Simulation summary

compound	case	theory	remark	result
H2O2-induced oxidation in water of the Si–Ge linkage in a SiH2(GeH3)–GeH3 cluster representing SiGe	1 extra explicit H2O, 1 M etchant, one-step oxidation	LC-ωPBE-D3(BJ)/SMD//B3LYP-D4	this method missed its lab check	Gibbs energy of the reactant complex relative to the separated reactants (25 °C) 28.7 kJ/mol; Gibbs energy of the transition state relative to the separated reactants (Si-O forms, Ge-O forms, Si-Ge breaks and O-O breaks, 25 °C) 149.7 kJ/mol; Gibbs energy of the product complex relative to the separated reactants (25 °C) -391.7 kJ/mol
aqueous-phase oxidation of Si(OH)3-GeH3 (a cluster representing SiGe) at the Si-Ge bond by the ClO⁻ ion	single-step oxidation in 1 M etchant, 3 extra water molecules treated explicitly	ωB97M-V/C-PCM//B3LYP-D4	this method missed its lab check	Gibbs energy of the reactant complex relative to the separated reactants (25 °C) 9.8 kJ/mol; Gibbs energy of the transition state relative to the separated reactants (Si-O forms, Ge-O forms, Si-Ge breaks and O-Cl breaks, 25 °C) 37.2 kJ/mol; Gibbs energy of the product complex relative to the separated reactants (25 °C) -445.8 kJ/mol